We ran MACE-MPA-0 (machine-learned potential) on AgAlSiTeSe3 in P1 and found that its transverse speed of sound in a polycrystal is 1.886 km/s and its elastic Debye temperature is 208.4 K.
We ran DFT (PBEsol) on a neutral indium vacancy (next to 1 Ga, 7 In and 5 Mg) in Mg6In8Ga in R-3 (30-atom cell) and found that its mean outward shift of the defect site's first shell of neighbours is -0.148 Å and its largest shift of a host atom is 0.776 Å.
When CaRhCu4 in F-43m is calculated with DFT (PBEsol), the density of states within about 0.4 eV of the Fermi level is 0.404 states/eV per atom.
We ran DFT-LDA on a (110) slab of ordered In0.5Ga0.5Sb in Pmc21 (7.7 Å film) and found that its electron affinity is 4.14 eV.
When a (101) slab of Ti5RhSb2 in I4/mcm (6.9 Å film) is calculated with DFT (PBEsol), the surface energy is 1.79 J/m2.
When substitutional nitrogen on the oxygen site in La9Al3O2 in P-3m1 (1 in 4) is calculated with DFT (PBEsol), the density of states within about 0.4 eV of the Fermi level is 0.954 states/eV per atom.
When neutral antisite silver on the indium sublattice in YScAgIn in F-43m (32-atom cell, from the pure elements) is calculated with r2SCAN meta-GGA, the formation energy is 0.79 eV.
We ran DFT-LDA on Sb substituting for W (site 2 of 3) in V2W3N5 in Cm (1 in 9) and found that its density of states within about 0.4 eV of the Fermi level is 0.277 states/eV per atom.
We ran r2SCAN meta-GGA on the (110) surface of RhAg3Zn4 in P4/mmm (6.5 Å film) and found that its mean distance to the nearest neighbour is 2.646 Å, its distance between the film's outermost nuclei is 4.474 Å and its shortest distance between two atoms is 2.492 Å.
When substitutional copper on the gold site (next to 6 Al and 4 Au) in Au3Al2 in Pnma (1 in 24) is calculated with BEEF-vdW (remark: doubtful: it includes the strain energy of another functional's geometry), the substitution energy is 0.46 eV.
We ran r2SCAN meta-GGA on substitutional indium on the tin site (site 5 of 6) in Sn3Ge3Si in Cm (1 in 18) and found that its substitution energy is 0.03 eV.
We ran r2SCAN+D3(BJ) on substitutional sulfur on the oxygen site (next to 2 Ca and 2 Sn) in perovskite CaSnO3 (1 in 24) and found that its substitution energy is 3.80 eV.